DFT results

Y3TiFe8 (No. 160)
functional: r²SCAN
cell volume per atom: 15.8 Å³/atom